Simulation summary

Crystal, Space group, Case, Method, Remark, Result, expt.
CdK₄S₄Zn, "I222, orthorhombic", gap: HSE06, the Bethe-Salpeter equation (on r2SCAN's bands), -, BSE binding energy of the lowest singlet exciton 0.372 eV; E(first bright exciton) − E(S1) 0.000 meV, -
AgBr₆NaPd, "R3, rhombohedral", -, r2SCAN+rVV10, -, D_calc 5.02 g/cm³; E_compound − E_competing phases 6 meV atom⁻¹; crystal binding energy relative to isolated atoms 2.63 eV per atom, -
CoLuO₆Te, "P312, trigonal", -, r²SCAN, -, net spin moment 0.00 μB per atom, -
Cl₃CsPd, "P6₃/mmc, hexagonal", -, r2SCAN+rVV10, -, heat of formation -1.40 eV per atom, -
ClCs₂Cu₄F₁₁, "Pnn2, orthorhombic", -, a study of an altermagnet's splitting in HSE06 (with r2SCAN's k-mesh correction), from a coarse k-mesh, mean altermagnetic spin-splitting energy calculated with the HSE06 hybrid functional 0.015 eV, -
Al3VO6, R3, -, r2SCAN+U, -, net spin moment 0.00 μB per atom, -
Mn₂O₄Si, "I4̄2d, tetragonal", -, "the learned potential PET-OMATPES, at its own relaxed structure and not DFT's", -, volume from machine-learning force field relaxation without DFT refinement 12.27 Å3/atom; formation energy after relaxation with a machine-learned potential only -2.423 eV per atom; energy relative to competing phases after MLIP-only relaxation -15 meV atom⁻¹, -
BHfRu₃, "Pm3̄m, cubic", -, r²SCAN, -, mean atomic volume 13.7 Å3/atom, -
AuK₂Sb, "Cmcm, orthorhombic", -, r²SCAN, -, D_calc 4.86 g/cm³; E_compound − E_competing phases -42 meV atom⁻¹; crystal binding energy relative to isolated atoms 2.54 eV per atom, -
HgO₂Tl₂, "P2₁/c, monoclinic", -, rev-vdW-DF2, -, mean atomic volume 22.9 Å3/atom, -
FeLiO₂, "C2/c, monoclinic", -, r²SCAN, -, heat of formation -1.89 eV per atom, "FeLiO2 (cubic, Fm-3m): formation enthalpy -769 kJ/mol (298 K)"
TlInBrCl, P21/m, -, r2SCAN+rVV10, -, theoretical direct gap Eg^dir 1.99 eV, -
Sr4Cr3O7, Immm, -, r²SCAN, -, D_calc 5.22 g/cm³; crystal binding energy relative to isolated atoms 5.28 eV per atom, -
trirutile-type LiMoNbO₆, -, -, GGA-PBE, -, net spin moment 0.00 μB per atom, -
C₄K₃Pd₂Rb, "P3m1, trigonal", -, r2SCAN+rVV10, -, net spin moment 0.00 μB per atom, -
CeGe₂Rh, "Cmcm, orthorhombic", -, r²SCAN, -, D_calc 8.01 g/cm³; E_compound − E_competing phases 0 meV atom⁻¹; crystal binding energy relative to isolated atoms 5.17 eV per atom; density of states at the Fermi energy 0.69 per eV per atom, -